α-quartz SiO2(0001) with 9.7 geminal silanols per nm², etch step (*O)2SiCl2 + HCl(g) + H2O(g) → (*O)SiCl3 + *OH + H2O(g) (HCl breaking the Si-O back bond, with H2O as the proton's relay), 1.44 nm² cell
functional: RPBE//r2SCAN+rVV10
remark: r2SCAN+rVV10 missed its lab check on barriers; a lower path may exist; a proton is already shared or passed in the adsorbed state
energy barrier from the adsorbed reactants to the transition state: 2.77 eV